Calculated properties

tetragonal KAuPo2 (space group P4/mbm, no. 127); r2SCAN, of the electrons alone, at long wavelengths; Δn 1.703; refractive index (RI) 3.580